| crystal | space group | case | method | remark | result |
|---|---|---|---|---|---|
| cyclo[CH2CH2CH2CHCHCH] adsorbed on Si-terminated hexagonal MoSi2(10-11) | - | - | r2SCAN+rVV10//rev-vdW-DF2 | the same calculation in rev-vdW-DF2 missed its lab check | energy of formation from CH₄(g) and H₂(g) 5.44 eV |
| Pca2_1 Hf₀.₅Zr₀.₅O₂(001) ferroelectric capacitor with RuAl(110) top and bottom electrodes in short circuit | - | 8 cation planes thick, ordered alloy, CsCl-type RuAl strained to fit the film, abrupt single-domain model, polarization counted from cubic fluorite, with 1/2 O removed and 1/2 N added for each outermost cation at its top interface, polarized toward the top interface, at the interface that the polarization points away from | r2SCAN+rVV10 | not checked against measurements | N_contacts/A for Zr(film)–Al(electrode) 2.5 per nm²; closest Zr(film)···Al(electrode) contact 2.94 angstrom; average Zr(film)–Al(electrode) bond length 2.97 angstrom; N_contacts/A for Hf(film)–Al(electrode) 5.0 per nm²; closest Hf(film)···Al(electrode) contact 3.07 angstrom; average Hf(film)–Al(electrode) bond length 3.24 angstrom |
| strained Si(001)-2x1:H (+3.0% in-plane, negative for compression) | - | neutral Pb atom on Si's site, periodic surface cell, 2.51 nm² | HSE06-D3(BJ)//r2SCAN+rVV10 | r2SCAN+rVV10 missed its lab check | E_seg(9→6), negative = favourable -0.02 eV |
| a single Pt adatom at a close-packed step of Rh(100) | - | - | transition-state theory on RPBE with PBEsol's prefactor | the same calculation in r2SCAN+rVV10 missed its lab check on barriers | step-edge diffusion hop rate per path along the lower side of the step at 25 °C 340 s⁻¹; step-edge diffusion hop rate per path along the lower side of the step at 100 °C 34000 s⁻¹; step-edge diffusion hop rate per path along the lower side of the step at 250 °C 6.6e+06 s⁻¹; step-edge diffusion hop rate per path along the lower side of the step at 400 °C 1.2e+08 s⁻¹ |
| one Rh adatom at the A step of Pd(111), the step with a square microfacet | - | - | transition-state theory on r2SCAN+rVV10 with PBEsol's prefactor | this method missed its lab check on barriers; the adatom is metastable, as it's lower once it enters or rearranges the surface; the slab's magnetism may be an artefact | step-edge diffusion hop rate per path along the lower side of the step at 25 °C 670 s⁻¹; step-edge diffusion hop rate per path along the lower side of the step at 100 °C 62000 s⁻¹; step-edge diffusion hop rate per path along the lower side of the step at 250 °C 1.1e+07 s⁻¹; step-edge diffusion hop rate per path along the lower side of the step at 400 °C 1.9e+08 s⁻¹ |
| wurtzite GaN | P6₃mc, hexagonal | complex formed by an iron substitutional on gallium and a silicon substitutional on gallium (Fe(Ga)–Si(Ga)), charge +1, spin 5/2, about C1 symmetry, nucleus: Ga with 4 N at 1.94 to 1.96 Å, 3.2 Å from the atom with the most spin | DD-PBE0 on HSE06 geometries | the isotropic part lacks core polarization | isotropic hyperfine parameter a(⁶⁹Ga) 6.62 MHz; axial hyperfine coupling constant b of ⁶⁹Ga (with A∥ = a + 2b) 1.08 MHz |
| α-cristobalite SiO2(101) with 4.9 single silanols per nm² | - | band of the bend of OH bonded to Si (mixed with the bend of CH bonded to two C and Hf; Si-O stretch of OH bonded to Si; the lower in wavenumber of 2 such; one mode per cell) at the reacting site before the step O-Hf(C5H5)2Cl* + H2O → O-Hf(C5H5)2(OH)* + HCl (earlier: HfCp2Cl2 binds at O-H and loses Cl as HCl), 1.6 nm² cell | rev-vdW-DF2 | not checked against measurements | out-of-plane IR intensity per cell 22 km/mol |
| an extra Mn atom in amorphous Si3N4 | - | Fermi level at mid-gap | HSE06 on r2SCAN geometries | not checked against measurements; a learned potential made the glass; no lower charge was tried; the guest binds to a flaw of the glass in some cells; this method may prefer other sites | energetically favoured charge state 0.00 e |
| hexagonal La2O3 | P-3m1 | Hf on La's site next to a vacancy of O, charge 0, spin 1/2, on the O site with 4 La at a mean 2.39 Å, about Cs symmetry, nucleus: La with 6 O at 2.34 to 2.76 Å, 3.86 Å from the atom with the most spin | HSE06 hybrid DFT | hardly checked against measurements for such a metal; this charge is never the stable one; the orbital term is left out, and may be large; the isotropic part lacks core polarization | isotropic HFCC for lanthanum-139 100 MHz; ¹³⁹La dipolar hyperfine term A_dip (A∥ = A_iso + 2A_dip) 13.6 MHz |
| Ru/Nb(110), single adatom at a close-packed step | - | - | r2SCAN+rVV10 | the adatom is metastable, as it's lower once it enters or rearranges the surface; the program warned about an electronic state; the slab's magnetism may be an artefact | adsorption energy difference between the foot of the step and the terrace (step minus terrace, negative if the step is favored) -0.763 eV |
| α-quartz GeO₂ | P3₁21, trigonal | beryllium substitutional on germanium (Be(Ge)) | DD-RSH-CAM | - | lowest charge state that is stable -2 e |
| WC | P6̄m2, hexagonal | interstitial rhenium atom (Reᵢ) | RPBE on r2SCAN geometries | not checked against measurements | E_sol(Re) vs. bulk Re 11.16 eV |
| P-doped amorphous SiO2 (PSG) with eight Si atoms for every P atom (simulation cell Si₃₂P₄O₇₄) | - | reaction P=O + HCl → P(Cl)-OH of one molecule with one P=O bond, at one representative 1.45 Å bond, attacked P with P–O bond lengths of 1.45, 1.57, 1.58 and 1.58 Å, double-bonded O bound to 1 P | PBE0-D3(BJ) on r2SCAN+rVV10 geometries | barely checked against measurements; the glass is a bond-switching model; probably about 0.2 eV too low, to judge by coupled cluster on molecules | transition state energy ETS (referenced to the free gas and pristine glass) 1.51 eV; reaction barrier measured from the molecule's most stable state beside the bond 1.67 eV |
| oxygen vacancy near the HfO₂/Ge(001) interface | - | 0.4 Å inside the amorphous HfO₂ layer from interface 1, the top (001) Ge face | TASK | one site in one model; one charge is only metastable; includes a wider rearrangement of the stack; the same calculation in HSE06 missed its lab check | 0/-1 trap level above the germanium valence band edge 1.05 eV |
| dissociation of adsorbed SiHCl₃ into SiCl₃* and H* on Si-terminated NiSi₂(111) bearing 5.2 CH₂CHCH₂ per nm² | - | cell cross-section 1.15 nm^2 | harmonic transition-state theory on RPBE//rev-vdW-DF2 | the surface itself rearranges; the layer has a lower arrangement that the search missed; the search may have missed a lower arrangement of the layer; no saddle was found on the path; may be too fast, as any rise to the separated fragments isn't counted; the reactant is unbound in this method, so this means little | log10 of the forward rate coefficient in s⁻¹ at 200 °C -1.7; log10 of the forward rate coefficient in s⁻¹ at 300 °C 1.0; log10 of the forward rate coefficient in s⁻¹ at 400 °C 2.9 |
| rutile TiO2 | P42/mnm | Pt on Ti's site, charge +2, spin 1, about C1 symmetry, nucleus: O with 1 Pt at 1.91 Å and 2 Ti at 2.14 to 2.16 Å, with the most spin, mean of 2 alike | PBEsol on HSE06 geometries | - | ¹⁷O A_iso -7.93 MHz; A_dip(¹⁷O) (A∥ = A_iso + 2A_dip) -29.4 MHz; ¹⁷O CQ 5.92 MHz; integrated spin magnetization in the atom's Voronoi volume 0.382 electrons |
| reaction HCl* + O* → OH* + Cl* on Si-terminated ZrSi2(021) (axes c < a < b) | - | - | rev-vdW-DF2 | - | stretched Cl-H bond length in the TS geometry (bond breaking) 1.41 angstrom; H···O distance in the TS geometry (bond making) 1.42 angstrom; imaginary frequency of the transition state (magnitude, rigid slab) 118 1/cm; Bader charge on the adsorbate in the transition state (net) -1.50 e; zero-point energy contribution to the forward activation barrier -0.03 eV |
| (0001)-oriented wurtzite ZnO between shorted (110)-oriented molybdenum electrodes | - | 8 cation planes thick, bcc Mo strained to fit the film, single domain, planes counted from the interface that the polarization points away from | r2SCAN+rVV10 | not checked against measurements; an interface reacted | out-of-plane polar shift between the cation and anion sublattices at cation layer 1 0.97 angstrom; out-of-plane polar shift between the cation and anion sublattices at cation layer 2 0.65 angstrom; out-of-plane polar shift between the cation and anion sublattices at cation layer 3 0.64 angstrom; out-of-plane polar shift between the cation and anion sublattices at cation layer 4 0.63 angstrom; out-of-plane polar shift between the cation and anion sublattices at cation layer 5 0.63 angstrom; out-of-plane polar shift between the cation and anion sublattices at cation layer 6 0.62 angstrom |
| pristine monoclinic WO₃(001) slab after swapping 2.8 O atoms per nm² for 2 Br atoms each | - | reaction O(surface) + 2 HBr(g) → 2 Br(surface) + H2O(g), 1.08 nm^2 surface supercell | HSE06//r2SCAN+rVV10 | not checked against measurements | mean energy of reaction for building up this coverage from zero -0.18 eV; coverage-averaged reaction energy, 1.8 nm⁻² → this coverage -0.18 eV |
| wurtzite ZnO | P63mc | Mo on Zn's site, charge +3, spin 1/2, about Cs symmetry, nucleus: O with 3 Zn at 1.95 to 1.98 Å and 1 Mo at 2.16 Å, 2.16 Å from the atom with the most spin | HSE06 hybrid DFT | - | principal component of A(¹⁷O) with the smallest absolute value -1.31 MHz; ¹⁷O A-tensor eigenvalue of intermediate magnitude 3.84 MHz; largest-magnitude principal value of the ¹⁷O hyperfine tensor 4.88 MHz; core-polarization contribution to the ¹⁷O isotropic hyperfine coupling constant 0.06 MHz |
| adsorbed CH₂C(CH)CH₂ on the Al/Cu-terminated (001) facet of the η2 phase of CuAl (lattice parameters a > c > b) | - | - | rev-vdW-DF2 | - | q_Bader(ads) -1.85 e; adsorption-induced work function change at a coverage of one adsorbate per 1.23 nm² -0.03 eV; wavenumber of the stiffest harmonic adsorbate mode 3049 1/cm |
| RhAl | Pm3̄m, cubic | titanium diffusion by exchange with a vacancy, substituting for Al, as a complex with a vacant Al site | r2SCAN meta-GGA | not checked against measurements; activation energies built on it missed their lab check | barrier to long-range 3D migration 2.84 eV; E_saddle,max (solute hops) − E_min (solute–vacancy pair) 2.84 eV |
| amorphous-phase ZrF₄ | - | reaction ZrH* + F* + SiH4(g) → ZrH2* + SiH3F(g) at a top Zr atom (originally bonded to 6 F), 1.39 nm^2 surface supercell | r2SCAN+rVV10 | not checked against measurements; one site of one small amorphous model | reaction energy of ligand uptake 0.94 eV |
| borosilicate glass with four B to 15 Si (modelled as Si30B8O72) | - | reaction B-O + H2 → B-H + H-O of one molecule with one B-O bond, at one 1.36 Å bond picked as typical, with the attacked B bonded to 3 O, and the leaving O to 1 B and 1 Si at an angle of 149° to the bond | r2SCAN on r2SCAN+rVV10 geometries | the same calculation in r2SCAN+rVV10 missed its lab check on reaction energies; the glass is a bond-switching model | reaction energy ΔE referenced to the isolated molecule and the bare glass, negative if favorable 1.07 eV |